First-principles data

Hf3ZrO8 (space group I-42m), Sc substituting for Hf (site 2 of 2), 1 in 12 by DFT-HSE06 → calculated largest eigenvalue gap in the neighborhood of the Fermi level 6.060 eV, calculated E_LUMO − E_HOMO 0.000 eV
tetragonal Ni2AuCu (space group P4mm), Pd_Ni center (12-fold site), 1 in 16 by PBEsol+DMFT → largest long-lived d-shell local moment in the paramagnetic state 0.395 μ_B, largest unscreened (instantaneous) d-shell local moment 1.024 μ_B